Simulation summary

Sn2KRbO3 (R-3m), ε_biax = +0.5% in the (0001) plane by DFT-PBE => lowest optical phonon at the zone centre (negative if imaginary) -52.14 cm⁻¹
WCs2Br3I3 (R3m) by SevenNet-l3i5 (machine-learned potential) => lowest optical phonon at the zone centre (negative if imaginary) 22.84 cm⁻¹
AlGaCu2O4 (C2/m) by MACE-MPA-0+D3(BJ) (machine-learned potential) => lowest optical phonon at the zone centre (negative if imaginary) 106.0 cm⁻¹
Al2CuIr (P4/mmm) by DFT-PBE => lowest optical phonon at the zone centre (negative if imaginary) 113.5 cm⁻¹
cubic InN, uniaxially strained by +1% along [111] by PET-OMat-S (machine-learned potential) => lowest optical phonon at the zone centre (negative if imaginary) 428.1 cm⁻¹
L12 NiAu3, at p = 2 GPa by DFT-PBE => lowest optical phonon at the zone centre (negative if imaginary) 85.10 cm⁻¹
TaScO4 (P-4m2) by SevenNet-l3i5 (machine-learned potential) => lowest optical phonon at the zone centre (negative if imaginary) -148.2 cm⁻¹
ScGaAl2N4 (Cm), +1.6% biaxial strain in the (010) plane by DFT-PBE => lowest optical phonon at the zone centre (negative if imaginary) 169.5 cm⁻¹, mean electronic relative permittivity 5.630, long-wavelength refractive index (mean over directions) 2.373